GaAl2P3 (I-4m2) / GGA-PBE / computed Eg 1.67 eV
InGa₃Se₃S (P3m1), P = 6 GPa / r2SCAN+D3(BJ) (remark: doubtful) / shortest bond length from In to its first coordination sphere 2.548 Å
Zr₃SiO₈ (Pmmm) / r²SCAN / V/N 10.3 A^3/atom
HfTaNb2Si4 (Pmmm) / GGA-PBE / density of states N(E) averaged over approximately EF ± 0.2 eV 0.450 states/eV per atom